First-principles data

[r2SCAN+U+rVV10] Fe2(C2O4)(HPO4)2·2H2O in P-1 (remark: without LO-TO splitting): highest-frequency Γ mode without LO–TO splitting = 3448 1/cm
[DFT-r2SCAN] KY(SeO3)2 in Pnma (remark: without LO-TO splitting): highest-frequency Γ mode without LO–TO splitting = 861 1/cm